Task: estimate the DD-PBE0 result for amorphous indium gallium zinc oxide (In:Ga:Zn = 3:1:2 in atomic ratio) with interstitial hydrogen (realization no. 6 of the 168-atom cell, electron chemical potential at the CBM, atomic reference ½H₂) (remark: a learned potential made the glass; not checked against measurements; includes a lasting rearrangement of the glass).
Answer: formation energy of a hydroxyl with two nearby trapped electrons at the most stable site in charge state -1 0.58 eV

Q: What does ωB97X-D3(BJ) give for the transition state of the gas-phase reaction CoCp(CO) + Si(OH)(OSiH3)3 → CoH(OSi(OSiH3)3)Cp(CO) (triplet path; second reactant: a molecular model of a lone silanol; surface modeled: silica)?
A: The length of the H-O bond being cleaved is 1.56 angstrom, the MBO(H–O) for the breaking bond is 0.13, the r(Co–H) for the bond being formed is 1.47 angstrom, the Mayer bond order (MBO) of the Co–H bond being formed is 0.66, the r(Co–O) for the bond being formed is 1.96 angstrom and the Mayer bond order (MBO) of the Co–O bond being formed is 0.56.

Task: estimate the B3LYP-D4/C-PCM result for the third intermediate in the aqueous cleavage of the Ge-O bond of Ge(OH)2F-OGe(OH)3 (a cluster model of GeO2) by acid hydrolysis with H3O⁺ (3 further explicit waters, etchant at 1 mol/L, associative path; at this point: adduct).
Answer: Ge-O bond distance (bond to the leaving group) 2.027 angstrom

Q: What does r2SCAN ΔSCF on r2SCAN+rVV10 geometries give for a surface Zn atom (bonded to 3 O, and to O of the adsorbate; 1.3 Å below the adsorbate-free surface's top heavy atom; Zn-O 1.96 to 1.98 Å, Zn-adsorbate O 2.06 Å) beside intact adsorbed acetic acid on hydroxylated wurtzite ZnO(0001) surface with 5.6 OH per nm² in bridge sites (at a coverage of 0.92/nm²) (remark: the slab has an unscreened polarization field; the slab's own field lowers the top's lines by roughly 0.2 eV against the substrate's; its calibration, in a metal, may not carry over; at best metastable, as a reacted form is lower; a bond of the surface opens)?
A: The Zn 2p3/2 core ionization energy (relative to the vacuum level of the surface with no adsorbate, calibrated using one experimental peak) is 1024.47 eV.

Q: What does HSE06 on r2SCAN geometries give for an O atom (bonded to 1 In and 3 Zn; 2.80 Å from the defect) at interstitial H (charge +1; as a hydroxyl; nearest metals Zn at 2.3 Å, Zn at 2.4 Å, Zn at 2.5 Å, Zn at 2.6 Å and Zn at 2.7 Å) in amorphous indium zinc oxide with an atomic In:Zn ratio of 1:3 (remark: such values missed their lab check; a learned potential made the glass; the sign means little, as η is near 1)?
A: The ¹⁷O QCC (C_Q) is 0.97 MHz.

Task: estimate the r2SCAN molecular dynamics result for the recoil ejection of Mo from the surface of initially bare Mo(110), then modified (added H: 3.6 per nm²) (kick along the outward normal to the Mo atom, which has 10 Mo-Mo and 1 Mo-H bonds to the surface and lies 1.07 Å below the highest atom, 0.84 nm² cell at 0 K, one trajectory after a recoil of 8.206 eV).
Answer: potential energy gain after 13.99 fs 0.95 eV, potential energy gain after 27.19 fs 2.17 eV, potential energy gain after 42.59 fs 3.34 eV, potential energy gain after 60.19 fs 4.50 eV, potential energy gain after 79.99 fs 5.57 eV and potential energy gain after 104.19 fs 6.45 eV

Q: What does r2SCAN ΔSCF on r2SCAN+rVV10 geometries give for a C atom (in C2H2; bonded to H and C, and to O of the surface) of reacted C2H2 (turned into C2H3O (with OH from the slab, on Si)) on SiO₂(101) (α-cristobalite, single SiOH: 4.9 nm⁻²) (at a coverage of 0.61/nm²) (remark: not checked against measurements; other products may be lower)?
A: The C 1s core-level shift with respect to C bound to H and another C in gaseous C₂H₂ is 0.82 eV, the initial-state part of the C 1s shift (relative to C bonded to H and C in gaseous C2H2) is 2.32 eV and the final-state (screening) part of the C 1s shift (relative to C bonded to H and C in gaseous C2H2) is -1.50 eV.

Task: estimate the rev-vdW-DF2 result for the reaction Mo(CH3NCH2)(N(CH3)2)* → Mo(N(CH3)2)* + CH3NCH2* on Si-terminated tetragonal MoSi2(112).
Answer: Mo-N bond length in the transition state (breaking bond) 2.71 angstrom, absolute value of the transition-state imaginary frequency, frozen slab 105 cm^-1, net charge on the adsorbate at the saddle point (Bader partitioning) -0.21 e and zero-point energy contribution to the forward activation barrier -0.06 eV